r2SCAN meta-GGA predicts that an extra Si atom in amorphous ZrB2 (relaxed from the largest voids, mean over sites) (remark: a learned potential made the glass) has a Bader charge of Si at its equilibrium site of 0.29 e, a Bader volume of Si at its equilibrium site of 13.0 Å³, an on-site magnetic moment of silicon in its relaxed configuration of 0 μB and a nearest-neighbor distance of Si in the relaxed structure of 2.07 Å.
r2SCAN (VASP) predicts that Si on Sc's site at the coherent twin boundary on (111) in Al₃Sc (scandium trialuminide) in Pm3̄m, No. 221 (mirror-type twin boundary) has a Q_Bader(Si), site nearest the fault plane of -1.1 e, a minimum Si–Al separation for the site nearest the fault plane of 2.801 Å, an off-site shift Δr(Si) at the site closest to the fault of 0.00 Å, a Q_Bader(Si), far from the fault of -1.4 e, a distance from Si to its nearest Al neighbor in the bulk-like region far from the fault of 2.670 Å and a Si off-site displacement (far from the fault plane) of 0.24 Å.
r2SCAN on r2SCAN+rVV10 geometries predicts that a Si atom (bonded to 2 H, and to 4 Mo of the surface) of intact adsorbed SiH2 on adsorbate-free Mo(110) (adsorbed at a surface density of 0.89 × 10¹⁴ per cm²) (remark: at best metastable, as a reacted form is lower) has a net Bader charge of the silicon atom in the ground state of 0.69 e, a Bader charge of Si with the core hole (hole charge included) of -0.12 e and a ΔN_Bader of the adsorbate (core-hole state minus ground state, overestimates charge transfer) of 1.19.
r2SCAN on r2SCAN+rVV10 geometries predicts that a Si atom (bonded to 3 O and C) of intact adsorbed (3-aminopropyl)triethoxysilane on bare Cu(111) (coverage 0.67 per nm²) (remark: the hole is probably overscreened in this small cell) has a Bader charge of Si with the core hole (hole charge included) of 2.94 e and a ΔN_Bader of the adsorbate (core-hole state minus ground state, overestimates charge transfer) of 0.28.
r2SCAN on r2SCAN+rVV10 geometries predicts that a Si atom (in C3H10NSi; bonded to N and 3 C) of reacted SiMe3(NHSiMe3) (split into C3H9Si (on Si) and C3H10NSi (on Si)) on bare NiSi(010), in the setting Pnma, whose b is the shortest axis (coverage 0.44 per nm²) (remark: the thin slab distorts; the surface is metastable, as it has a lower form; other products may be lower) has a net Bader charge of the silicon atom in the ground state of 2.87 e, a Bader charge of Si with the core hole (hole charge included) of 2.19 e and a ΔN_Bader of the adsorbate (core-hole state minus ground state, overestimates charge transfer) of 0.40.
r2SCAN on r2SCAN+rVV10 geometries predicts that a surface Si atom (bonded to 3 N, and to C of the adsorbate; 0.2 Å below the adsorbate-free surface's top heavy atom; one of 2 alike) beside reacted GaEt3 (split into C2H5Ga (on N) and 2 × C2H5 (on Si)) on pristine β-Si₃N₄(0001) (adsorbed at a surface density of 0.67 × 10¹⁴ per cm²) (remark: the surface is metastable, as it has a lower form; other products may be lower) has a net Bader charge of the silicon atom in the ground state of 2.96 e and a Bader charge of Si with the core hole (hole charge included) of 2.53 e.
r2SCAN on r2SCAN+rVV10 geometries gives a Si atom (bonded to 2 H and 2 N) of intact adsorbed SiH2(NEt2)2 on adsorbate-free Ir(111) (adsorbed at a surface density of 0.63 × 10¹⁴ per cm²) (remark: at best metastable, as a reacted form is lower) a net Bader charge of the silicon atom in the ground state of 2.85 e.
r2SCAN on r2SCAN+rVV10 geometries gives a Si atom (in C6H18N3Si; bonded to 3 N, and to 2 Pd of the surface) of reacted SiH(NMe2)3 (split into C6H18N3Si (on Pd) and H (on Pd)) on adsorbate-free Pd(111) (adsorbed at a surface density of 0.95 × 10¹⁴ per cm²) (remark: other products may be lower) a net Bader charge of the silicon atom in the ground state of 2.57 e, a Bader charge of Si with the core hole (hole charge included) of 2.03 e and a ΔN_Bader of the adsorbate (core-hole state minus ground state, overestimates charge transfer) of 1.18.
r2SCAN meta-GGA predicts that a titanium–carbon defect pair (Ti_Si–Cᵢ) in 4H-carborundum in P6₃mc, No. 186 (4H polytype, charge -2, on the Si site with 4 C at 1.88 to 1.89 Å and the C site with 4 Si at 1.88 to 1.90 Å, atom: Si with 5 C at 1.85 to 1.95 Å, 1.9 Å from the defect) has a net Bader charge on Si in the ground state of 2.79 e and a Si Bader charge variation ΔQ with respect to the perfect lattice of 0.06 e.
r2SCAN on r2SCAN+rVV10 geometries predicts that a surface Si atom (bonded to Si and 4 Ti, and to In of the adsorbate; level with the adsorbate-free surface's top heavy atom) beside reacted InCl3 (split into In (on Si) and 3 × Cl (on Ti)) on clean C54 TiSi₂(001) surface (adsorbed at a surface density of 0.64 × 10¹⁴ per cm²) (remark: the thin slab distorts; the surface is metastable, as it has a lower form; other products may be lower) has a net Bader charge of the silicon atom in the ground state of -0.64 e and a Bader charge of Si with the core hole (hole charge included) of -1.09 e.
r2SCAN meta-GGA gives a germanium–silicon defect pair (GeAl–SiAl) in AlN (aluminium nitride) (charge -2, atom: Si with 4 N at 1.65 to 1.81 Å, part of the defect) a net Bader charge on Si in the ground state of 3.04 e.